According to rev-vdW-DF2, Mo(N(CH3)2)4 adsorbed on C-precovered Mo(321) (7.2 C/nm²) (1.67 nm² cell) (remark: the surface itself rearranges; an adsorbed state may be short-lived) has a shortest adsorbate-surface Mo-Mo bond length of 2.56 angstrom, a d_min(N–Mo), adsorbate N to surface Mo of 2.09 angstrom, a longest Mo-N bond length in the adsorbate of 2.31 angstrom and a longest C-N bond length in the adsorbate of 1.48 angstrom.